Compound	Space group	Case	Theory	Result
Cl2Co2O4Sr3	-	thin film exposing the (101) face, thickness ~8 Å, Ni replacing the outermost Co atoms	PBEsol	average distance from each atom to its closest neighbor 2.246 Å; thickness d from the bottommost to the topmost atom 7.279 Å; dNN between a substituted site and the rest of the film 1.902 Å
As2PdZr	-	thin film exposing the (100) face, ≈8-Å-thick layer with the outermost Pd substituted by Pt, indices in the ordered crystal's lattice basis	PBEsol	average distance from each atom to its closest neighbor 2.574 Å; thickness d from the bottommost to the topmost atom 6.631 Å; dNN between a substituted site and the rest of the film 2.422 Å
CaScSe2(110)	P4/mmm, No. 123	8.4 Å thick	r2SCAN	average distance from each atom to its closest neighbor 2.770 Å; extent of the slab's atomic coordinates along the surface normal 5.979 Å; shortest interatomic distance 2.561 Å
Mg2La3In	P4/mmm	(110) surface, 11.0 Å film	r2SCAN	average distance from each atom to its closest neighbor 3.345 Å; extent of the slab's atomic coordinates along the surface normal 8.357 Å; shortest interatomic distance 3.305 Å